Simulation summary

RPBE on r²SCAN geometries predicts that a Pd dopant on a Ti site in Ti2N (titanium nitride) (#136) (element-rich limits at μi = μi(pure element) or where a vacancy formation energy reaches zero, other compounds neglected) (remark: not checked against measurements) has a Pd impurity formation energy in the Ti-rich limit, referenced to bulk Pd of 2.62 eV and a Pd impurity formation energy in the N-rich limit, referenced to bulk Pd of 0.84 eV.

LC-ωPBE-D3(BJ)/SMD//B3LYP-D4 gives the scission of the B–O bond in the borosilicate glass model cluster BF2-OSi(OH)3 by aqueous H2F3⁻ (3 additional explicit water molecules, 1 M etchant, associative mechanism) (remark: this method missed its lab check; in ωB97M-V/SMD it lies below a neighboring minimum, so is no barrier from that side) a ΔG of TS2 vs. separated reactants (H transfer, 25 °C) of -20.5 kJ/mol.